First-principles data

interstitial O at the coincidence interface of tetragonal MoSi2(110) with O-terminated α-quartz SiO2(0001), one solute atom per 1.59 nm², matched at 9:7 surface cells, rotated by 19°, SiO2 strained by 4.4% and 4%; DFT (PBEsol) (remark: not checked against measurements; an idealized interface, with no sites tried inside the SiO2; the partner has distorted); segregation energy from an interstitial site in bulk MoSi2 (negative if bound) (most stable site): -4.54 eV